Simulation summary

GaPtZr (P$\bar{6}$2c, No. 190), (0001) surface, top layer Pt, then 3 Ga and, on the other side, top layer Zr$_{3}$Pt, then Pt by r²SCAN -> mean surface energy 1.99 J/m², mean tensile surface stress averaged over directions 1.2 N/m
TlZnPO4 (P21), (100) surface, ending in Tl over O, from the bulk band edges by HSE06 -> ionization energy 7.05 eV
Sc$_{6}$As$_{2}$S (C2/m, No. 12) by r²SCAN -> volume 20.3 Å³/atom
AuEu$_{2}$Ge$_{3}$ (Fmmm, No. 69), (001) surface, top layer 2 Eu, then AuGe by r²SCAN -> work function 2.36 eV